First-principles data

r2SCAN with HSE06 band edges gives the lanthanum monosilicide/gallium arsenide (001) interface (remark: this method failed a lab check: a barrier's change between two contacts on one III–V crystal; this method failed a lab check: a barrier's change between two nitrides or other such compounds on Si or Ge) an electron injection barrier of 0.38 eV and a hole injection barrier of 0.85 eV.
r2SCAN with HSE06 band edges predicts that YIn on CdZnTe2(110) (remark: this method failed its lab check) has an electron injection barrier of 0.11 eV and a hole injection barrier of 1.37 eV.
r2SCAN+rVV10 with HSE06 band edges predicts that hafnium germanate (103) with a titanium disilicide (111) [Fddd] overlayer (remark: this method failed a lab check: a barrier's change between two metals on one substrate) has an electron injection barrier of 1.71 eV and a hole injection barrier of 4.54 eV.
r2SCAN+rVV10 with HSE06 band edges predicts that C2/m TiO(20-1) on I-42m Cu2ZnGeS4(110) (remark: this method failed a lab check: a barrier's change between two metals on one substrate) has an electron injection barrier of 0.56 eV and a hole injection barrier of 1.10 eV.